cubic NaLiMn₄S₈ [F4̄3m, No. 216] (pressure: 5 GPa) was studied in DFT (PBEsol) (remark: doubtful), where its density of states within about 0.4 eV of the Fermi energy equals 0.452 states/eV per atom and its near-E_F spin polarization equals -89.41 %.
Within DFT-LDA, Ta4Co7Ni [C2/m] is found to have a density of states within about 0.4 eV of the Fermi energy of 1.365 states/eV per atom and a maximum local spin moment of 0.000 μB.